Calculated properties

Sr2Fe4GeP3 (Amm2) by r²SCAN -> volume per atom 16.6 Å3/atom